First-principles data

Compound, Method, Remark, Result
I4/mmm In(110) on Fm-3m SrS(100), r2SCAN+rVV10 with HSE06 band edges, this method failed a lab check: a barrier's change between two metals on one substrate, n-type Schottky barrier 1.25 eV; p-type Schottky barrier 2.17 eV
Fm-3m Cu(111) on P-6m2 InSe(0001), r2SCAN+rVV10, this method failed a lab check: work of separation, ideal work of separation 0.799 J/m^2
Pnma Cs2S(100) on Fm-3m CaO(100), r2SCAN+rVV10 with HSE06 band edges, -, valence band offset (film relative to the substrate) 1.11 eV; conduction band offset (film relative to the substrate) -0.986 eV
Fm-3m NdS(100) on Fm-3m BaSe(100), r2SCAN+rVV10, -, minimum atom–atom distance between film and substrate 3.17 Å; potential step due to the interface dipole 0.0875 eV